Simulation summary

## orthorhombic silicon(IV) selenide (Ibam)
PBE0 results
theoretical lowest direct band-gap energy E<sub>dir</sub>: 3.487 eV

## GaSbSe<sub>2</sub>Te, isolated sheet, +1.5% biaxial strain in its plane
GGA-PBE results
theoretical lowest direct band-gap energy E<sub>dir</sub>: 0.727 eV

## rhombohedral GaAlB<sub>3</sub>N<sub>5</sub> (R3m), +0.75% biaxial strain in the (11-20) plane
GGA-PBEsol results
theoretical lowest direct band-gap energy E<sub>dir</sub>: 3.135 eV

## 15R-ZnS (R3m)
GGA-PBE results
theoretical lowest direct band-gap energy E<sub>dir</sub>: 2.040 eV
observed: ZnS (zincblende, F-43m): band gap = 3.54 eV (300 K, direct)

## triclinic ordered Sn<sub>0.5</sub>Ge<sub>0.5</sub>Se<sub>0.5</sub>S<sub>1.5</sub> (P1), -0.5% uniaxial strain along [001]
r2SCANh results
theoretical lowest direct band-gap energy E<sub>dir</sub>: 2.812 eV

## trigonal ordered In<sub>0.5</sub>Ga<sub>0.5</sub>P<sub>0.5</sub>As<sub>0.5</sub> (P3m1), +5.4% shear strain between [1-100] and [11-20]
PBE0 results
remark: doubtful: the step to a band edge, which was taken from another method's bands, may not hold here
theoretical lowest direct band-gap energy E<sub>dir</sub>: 0.570 eV

## Ba2HfZrO6 (P4/mmm)
HSE06@PBE results
theoretical lowest direct band-gap energy E<sub>dir</sub>: 5.383 eV

## ordered InSe<sub>0.5</sub>S<sub>0.5</sub>, isolated sheet
PBE0@PBE results
theoretical lowest direct band-gap energy E<sub>dir</sub>: 2.963 eV